First-principles data

HSE06 ΔSCF on r²SCAN+rVV10 geometries gives a surface Ga atom (bonded to 3 O, and to C of the adsorbate; 1.5 Å below the adsorbate-free surface's top heavy atom) beside reacted GaMe3 (split into C2H6Ga (on O) and CH3 (on Ga)) on pristine am-InGaZnO₄ surface (coverage 0.86 per nm²) (remark: its lab check passed, but had no case like this; one small patch, and a learned potential made the glass; its calibration, in a metal, may not carry over; other products may be lower) a Ga 2p3/2 BE (vs. E_vac of the adsorbate-free surface, one-point calibration to experiment) of 1122.41 eV.